First-principles data

1. C13H12CuN2O8 (P-1): r2SCAN+rVV10 effective hole mass m_h parallel to [011] 36 m0
2. KLiThS3 (Cmcm, No. 63): r2SCAN+rVV10 hole effective mass along the a axis 1.0 m0, hole eff. mass (b direction) 2.5 m0, hole effective mass along [001] 5.8 m0
3. Cd2MnPuO6 (R-3, No. 148): r2SCAN+U ab-plane hole mass 1.2 m0, hole effective mass along [001] 1.9 m0
4. NaIn2PaSe4 (P2/m): r2SCAN+rVV10 hole effective mass at 6° from the normal to the ab plane 0.35 m0, hole eff. mass (b direction) 1.4 m0, m_h at 6° to [100] 3.9 m0
5. ZrVAt6 (P-31m): r2SCAN+rVV10 ab-plane hole mass 8.9 m0, hole effective mass along [001] 8.5 m0
6. TcO3F (P21/c): r2SCAN+rVV10 hole mass m_h at 6 degrees from [101] 3.8 m0, hole eff. mass (b direction) 6.5 m0, hole mass m_h at 21 degrees from [10−1] 11 m0
7. Ba3ZnU2O9 (P-3m1, No. 164): r2SCAN+U hole effective mass along [001] 45 m0
8. Sr2ZnTe3 (Pnma, No. 62): r2SCAN+rVV10 hole effective mass along [001] 0.72 m0, hole effective mass along the a axis 0.87 m0, hole eff. mass (b direction) 1.5 m0
9. RbCrP2SeS6 (C2, No. 5): r2SCAN+rVV10 hole eff. mass (b direction) 3.0 m0, m_h at 2° to [100] 3.1 m0, hole effective mass at 2° from the normal to the ab plane 30 m0
10. C6H18I2N2 (P2_1/c, No. 14): r2SCAN+rVV10 effective hole mass m_h along the reciprocal axis a* 1.1 m0, hole effective mass along [001] 9.0 m0, hole eff. mass (b direction) 31 m0
11. Na2RhO2F (P-3m1, No. 164): r2SCAN ab-plane hole mass 6.1 m0
12. Cs2MgPu2Se6 (C2/m, No. 12): r2SCAN+rVV10 m_h at 3° to [100] 1.5 m0, hole eff. mass (b direction) 4.4 m0, hole effective mass at 3° from the normal to the ab plane 20 m0
13. SrScInBr6 (P-31c, No. 163): r2SCAN+rVV10 ab-plane hole mass 0.68 m0, hole effective mass along [001] 0.73 m0
14. CsAmI3 (Cmcm, No. 63): r2SCAN+rVV10 hole effective mass along the a axis 2.7 m0, hole effective mass along [001] 4.7 m0, hole eff. mass (b direction) 27 m0
15. Tl3SCl (C2/m, No. 12): r2SCAN+rVV10 hole eff. mass (b direction) 0.43 m0, hole mass m_h at 9 degrees from [10−1] 0.61 m0, hole mass m_h at 9 degrees from [101] 0.96 m0
16. CuHgSCl (Pbam, No. 55): r2SCAN+rVV10 hole effective mass along [001] 0.51 m0, hole effective mass along the a axis 9.6 m0
17. Gd2TeSe2 (Immm, No. 71): r2SCAN+rVV10 hole effective mass along [001] 0.36 m0, hole effective mass along the a axis 0.79 m0, hole eff. mass (b direction) 2.0 m0
18. Li2PtS2 (Immm): r2SCAN hole effective mass along [001] 0.78 m0, hole eff. mass (b direction) 1.0 m0, hole effective mass along the a axis 1.1 m0
19. Tl3Y2PuSe6 (C2/m, No. 12): r2SCAN+rVV10 hole mass m_h at 8 degrees from [10−1] 14 m0, hole mass m_h at 2 degrees from [101] 36 m0, hole eff. mass (b direction) 43 m0
20. LaTiO3 (R-3c): r2SCAN+U ab-plane hole mass 15 m0, hole effective mass along [001] 2.6 m0
21. Cs2Zn3GeP4 (C222, No. 21): r2SCAN+rVV10 hole effective mass along [001] 0.43 m0, hole effective mass along the a axis 0.46 m0, hole eff. mass (b direction) 2.7 m0
22. Fr2CuCl5 (I4mm, No. 107): r2SCAN+rVV10 ab-plane hole mass 3.2 m0, hole effective mass along [001] 1.5 m0
23. FrLaS2 (P6_3/mmc, No. 194): r2SCAN+rVV10 ab-plane hole mass 3.3 m0, hole effective mass along [001] 2.2 m0
24. Na2Mn2Cl7 (C2/m, No. 12): r2SCAN+U+rVV10 m_h at 14° to [100] 1.5 m0, hole eff. mass (b direction) 6.5 m0, hole effective mass at 14° from the normal to the ab plane 7.9 m0